La on Al's site next to Y on Al's site in α-Al2O3 (space group R-3c) (charge +2, spin 1, about C1 symmetry, nucleus: O with 3 Al at 1.88 to 1.97 Å, 1 O at 2.14 Å and 1 Y at 2.52 Å, 7.27 Å from the atom with the most spin) was studied in HSE06 hybrid DFT, where its principal ¹⁷O hyperfine value (smallest in size) equals 11.0 MHz, its principal ¹⁷O hyperfine value (middle in size) equals 11.1 MHz, its principal ¹⁷O hyperfine value (largest in size) equals -114 MHz and its core-polarization part of the isotropic ¹⁷O hyperfine coupling equals 35.2 MHz. An iridium interstitial defect (Irᵢ) in monoclinic hafnia (charge +2, spin 1/2, about Ci symmetry, nucleus: O with 3 Hf at 2.04 to 2.12 Å, 4.99 Å from the atom with the most spin, mean of 2 alike) was studied in HSE06 hybrid DFT, where its principal ¹⁷O hyperfine value (smallest in size) equals -0.51 MHz, its principal ¹⁷O hyperfine value (middle in size) equals -0.53 MHz, its principal ¹⁷O hyperfine value (largest in size) equals -2.57 MHz and its core-polarization part of the isotropic ¹⁷O hyperfine coupling equals 0.45 MHz. Within HSE06 hybrid DFT, a manganese-for-zirconium substitution (Mn_Zr) in baddeleyite (zirconium dioxide) (charge 0, spin 3/2, about C1 symmetry, nucleus: O with 1 Mn at 1.85 Å and 2 Zr at 2.10 Å, 1.85 Å from the atom with the most spin) is found to have a principal ¹⁷O hyperfine value (smallest in size) of -3.80 MHz, a principal ¹⁷O hyperfine value (middle in size) of -7.12 MHz, a principal ¹⁷O hyperfine value (largest in size) of 13.4 MHz and a core-polarization part of the isotropic ¹⁷O hyperfine coupling of -2.81 MHz. The nitrogen–hydrogen complex (N_O–Hᵢ) in periclase (magnesia) (charge +1, spin 1/2, about Cs symmetry, nucleus: O with 6 Mg at 2.10 to 2.12 Å, 2.96 Å from the atom with the most spin, mean of 2 alike) was studied in HSE06 hybrid DFT, where its principal ¹⁷O hyperfine value (smallest in size) equals 1.46 MHz, its principal ¹⁷O hyperfine value (middle in size) equals 1.51 MHz, its principal ¹⁷O hyperfine value (largest in size) equals -5.14 MHz and its core-polarization part of the isotropic ¹⁷O hyperfine coupling equals 1.59 MHz. Within HSE06 hybrid DFT, the copper–indium complex (Cu_Zn–In_Zn) in B4 zinc(II) oxide (charge +1, spin 1/2, about C1 symmetry, nucleus: O with 1 Cu at 1.93 Å and 3 Zn at 1.98 to 1.99 Å, 1.93 Å from the atom with the most spin) is found to have a principal ¹⁷O hyperfine value (smallest in size) of -22.7 MHz, a principal ¹⁷O hyperfine value (middle in size) of -22.8 MHz, a principal ¹⁷O hyperfine value (largest in size) of -65.8 MHz and a core-polarization part of the isotropic ¹⁷O hyperfine coupling of 11.2 MHz. The carbon–tantalum complex (C_O–Ta_Hf) in ordered Hf₀.₅Zr₀.₅O₂ (space group No. 7) (polar orthorhombic phase, Hf and Zr in alternate (001) planes, charge 0, spin 1/2, on the O site with 2 Hf and 1 Zr at a mean 2.11 Å, about C1 symmetry, nucleus: O with 2 Zr at 2.03 to 2.15 Å and 1 Hf at 2.12 Å, 2.91 Å from the atom with the most spin) was studied in HSE06 hybrid DFT (remark: this charge is never the stable one), where its principal ¹⁷O hyperfine value (smallest in size) equals -6.04 MHz, its principal ¹⁷O hyperfine value (middle in size) equals -6.05 MHz, its principal ¹⁷O hyperfine value (largest in size) equals -15.6 MHz and its core-polarization part of the isotropic ¹⁷O hyperfine coupling equals 2.42 MHz.